First-principles data

1. Ag2Cr2TiSe6 (space group P-31m), (10-10) surface, 5.4 Å film: r2SCAN mean distance to the nearest neighbour 2.448 Å, distance between the film's outermost nuclei 3.870 Å, shortest distance between two atoms 2.353 Å